Computed values

Q: What does derived from displacements and Berry phases for the dielectric response (r2SCAN+U) give for double perovskite yttrium nickel manganite?
A: The mean polar phonon frequency is 267 cm^-1.

Task: estimate the derived from displacements and Berry phases for the dielectric response (r2SCAN+U) result for Fe₂O₅Te in P2₁/c, monoclinic.
Answer: mean polar phonon frequency 200 cm^-1